crystal, symmetry, system, theory, remark, result
intermetallic Ca3Tl4Al2, C2/m, -, PBEsol, -, electronic DOS in a window of about ±0.4 eV centered on the Fermi energy 0.419 states/eV per atom
hcp Cd, P63/mmc, "neutral C at an interstitial site, 36-atom cell", PBEsol, doubtful: it relaxed to a cell whose proportions differ from the given one's by over 8%, electronic DOS in a window of about ±0.4 eV centered on the Fermi energy 0.359 states/eV per atom
hafnium zirconium niobium nitride (Hf2ZrNbN4), I-4m2, -, HSE06, -, electronic DOS in a window of about ±0.4 eV centered on the Fermi energy 0.318 states/eV per atom
intermetallic W7Mo5, Cmmm, "neutral W antisite on the Mo site (site 2 of 3), 24-atom cell", r²SCAN+SOC, -, electronic DOS in a window of about ±0.4 eV centered on the Fermi energy 0.485 states/eV per atom
CsCl-type PdIn, -, -, LDA, -, electronic DOS in a window of about ±0.4 eV centered on the Fermi energy 0.356 states/eV per atom
calcium palladium silicide (Ca2Pd3Si), R-3m, "Ge-for-Si substitution, 25% Ge", r²SCAN, -, electronic DOS in a window of about ±0.4 eV centered on the Fermi energy 0.343 states/eV per atom
hafnium zirconium niobium nitride (HfZr3NbN5), R3m, -, rev-vdW-DF2, -, electronic DOS in a window of about ±0.4 eV centered on the Fermi energy 0.333 states/eV per atom
Ti2MnFe, Fm-3m, "neutral Fe-on-Mn antisite, 32-atom cell", r²SCAN, -, electronic DOS in a window of about ±0.4 eV centered on the Fermi energy 0.655 states/eV per atom; spin polarization near E_F -59.96 %; total magnetic moment per cell 4.335 μB; maximum spin magnetic moment on a single atom 1.014 μB
Ga6 In1 N3 P1 Sb3, Cm, -, PBEsol, -, electronic DOS in a window of about ±0.4 eV centered on the Fermi energy 0.242 states/eV per atom
alpha-Sn, Fd-3m, "substitutional Nb, 12.5% Nb", WC, -, electronic DOS in a window of about ±0.4 eV centered on the Fermi energy 0.588 states/eV per atom
S1 Si1 Y2, I41/amd, "Cl-for-S substitution, 25% Cl", LDA, -, electronic DOS in a window of about ±0.4 eV centered on the Fermi energy 0.219 states/eV per atom
intermetallic RuCoCu2Al6, P3m1, -, LDA, -, electronic DOS in a window of about ±0.4 eV centered on the Fermi energy 0.389 states/eV per atom
As3 P2 Sb3 Zn4, P1, -, SG4, -, electronic DOS in a window of about ±0.4 eV centered on the Fermi energy 0.162 states/eV per atom
MgMo4Ir5, P4/mmm, "neutral Ir vacancy (site 3 of 3), 40-atom cell", TM, -, electronic DOS in a window of about ±0.4 eV centered on the Fermi energy 0.674 states/eV per atom
Ti2Si3, Fmmm, "neutral Si vacancy (site 1 of 2), 30-atom cell", PBEsol, -, electronic DOS in a window of about ±0.4 eV centered on the Fermi energy 0.506 states/eV per atom
intermetallic TiNbMo6, Amm2, "neutral Ti antisite on the Nb site, 32-atom cell", LDA, -, electronic DOS in a window of about ±0.4 eV centered on the Fermi energy 0.683 states/eV per atom
intermetallic Ta4VPd, Amm2, -, optPBE-vdW, -, electronic DOS in a window of about ±0.4 eV centered on the Fermi energy 0.989 states/eV per atom; mixing energy relative to V5Pd and Ta5Pd in the Cmmm structure 11.16 meV per atom
intermetallic YPdAu4, R3m, -, r²SCAN+rVV10, -, electronic DOS in a window of about ±0.4 eV centered on the Fermi energy 0.417 states/eV per atom
intermetallic MgPtPd4, Cmmm, "neutral B at an interstitial site, 36-atom cell", HSE06, -, electronic DOS in a window of about ±0.4 eV centered on the Fermi energy 0.590 states/eV per atom
ordered Sr0.25Ca0.75Ag, Pmm2, "neutral Sr vacancy, 32-atom cell", r²SCAN, -, electronic DOS in a window of about ±0.4 eV centered on the Fermi energy 0.522 states/eV per atom
vanadium cobalt silicide (VCo3Si5), I-4m2, "neutral vanadium antisite on the Co site (next to 8 Si), 36-atom cell", vdW-DF2, -, electronic DOS in a window of about ±0.4 eV centered on the Fermi energy 0.423 states/eV per atom
spinel Mg2VO4, -, "Cl-for-O substitution, 12.5% Cl", BEEF-vdW, -, electronic DOS in a window of about ±0.4 eV centered on the Fermi energy 0.353 states/eV per atom; spin polarization near E_F 100 %; total magnetic moment per cell 3 μB; maximum spin magnetic moment on a single atom 1.629 μB
cadmium tin selenide (Cd4SnSe5), C2/m, "neutral Se vacancy (site 3 of 3), 30-atom cell", LDA, -, electronic DOS in a window of about ±0.4 eV centered on the Fermi energy 0.164 states/eV per atom
magnesium hafnium sulfide (MgHf4S8), C2/m, -, mTASK, -, electronic DOS in a window of about ±0.4 eV centered on the Fermi energy 0.314 states/eV per atom
Mo4 Nb1 S1 Se9, Cm, -, HSE12s, -, electronic DOS in a window of about ±0.4 eV centered on the Fermi energy 0.285 states/eV per atom
hafnium silicide (Hf3Si2), P4/mbm, "Cd-for-Hf substitution (4-fold site), 16.7% Cd", HSE06, -, electronic DOS in a window of about ±0.4 eV centered on the Fermi energy 0.311 states/eV per atom
yttrium boride (YB6), Pm-3m, "Pt-for-Y substitution, 1 in 4", HSE06, -, electronic DOS in a window of about ±0.4 eV centered on the Fermi energy 0.071 states/eV per atom
ScZrSnC, P-6m2, -, WC, -, electronic DOS in a window of about ±0.4 eV centered on the Fermi energy 0.358 states/eV per atom
V3WMo4, P4/mmm, "neutral W vacancy, 32-atom cell", PBEsol, -, electronic DOS in a window of about ±0.4 eV centered on the Fermi energy 0.777 states/eV per atom
ZrTi3Nb2Sb2, I4mm, -, r²SCAN+SOC, -, electronic DOS in a window of about ±0.4 eV centered on the Fermi energy 0.734 states/eV per atom; mixing energy relative to Ti2NbSb and Zr2NbSb in the P4/mmm structure 26.44 meV per atom
Ru3Ge7, Im-3m, -, SCAN, -, electronic DOS in a window of about ±0.4 eV centered on the Fermi energy 0.434 states/eV per atom
A15 Mo3Sn, -, -, MS-B86bl, -, electronic DOS in a window of about ±0.4 eV centered on the Fermi energy 0.569 states/eV per atom